{"compound": "ScAs₂S₄I", "space_group": "No. 123", "method": "r2SCAN meta-GGA", "mass density [g/cm³]": 3.417, "mean NN distance [Å]": 2.528, "lattice parameter a [Å]": 4.554, "lattice parameter c [Å]": 10.54, "average nearest-neighbor distance at the 4-coordinate As site [Å]": 2.439}